Calculations on RhIr2Te2Se4 (#12) with PBEsol yield a V/N of 20.2 Å3/atom.
With r2SCAN, we obtain for ThNiCuGe2 (P4/nmm) a magnetic moment of 0.00 Bohr magnetons per atom.
Calculations on hBN:C [C_B at (0,-1), (1,-1), (1,1) + C_N at (0,-2), (0,0), (1,0), strain (−1%, −1%)] with ΔSCF with r2SCAN yield an E(triplet) − E(ground state) of 1.53 eV.
With r2SCAN, we obtain for SnS:Li ([Li] = 10^18.82 cm⁻³, growth temperature 350 °C, anion share 1) a log₁₀ of the hole density in cm⁻³ of 19.64 and a supersaturation of the dopant of -0.312 eV.